First-principles data

| Compound | System | Theory | Result |
|---|---|---|---|
| gaseous PN⁺ | doublet, cation of: phosphorus mononitride | ωB97X-D3(BJ) | internuclear separation R(P–N) 1.468 Å |
| gaseous P(NMe2)2⁻ | singlet, anion of: bis(dimethylamido)phosphorus | ωB97X-D3(BJ) | phosphorus–nitrogen distance (centre to ligand) 1.769 Å; N–P–N angle 105 deg |